Cu3Ag in Pmmm was studied in r2SCAN, where its 3d-projected electron count per Cu site in the occupied bands equals 9.8, its normalized first moment of the occupied Cu 3d projected density of states about E_F equals -2.82 eV, its 4d-projected electron count per Ag site in the occupied bands equals 9.8 and its normalized first moment of the occupied Ag 4d projected density of states about E_F equals -5.25 eV. La2HCl3 in C2/m, no. 12 was studied in r2SCAN+rVV10, where its average electron effective mass equals 2.00 m_0. Within r2SCAN+U+rVV10 shifted to the HSE06 gap, ordered CrBr0.5Cl1.5 in Pm, no. 6 is found to have a photon energy at which the direct absorption coefficient reaches 1 μm⁻¹ of 3.30 eV, a calculated energy difference ΔE (absorption onset minus band gap) of 0.14 eV, a photon energy at which the direct absorption coefficient reaches 10 μm⁻¹ of 5.77 eV, an α at 589 nm (direct transitions only) of 0.00 per μm and a photovoltaic efficiency limit of a 0.5 μm film from direct optical transitions of 2.1 %. Within r2SCAN, SrIr4Ge6 in I-42m is found to have a calculated band gap with SOC of 0.00 eV.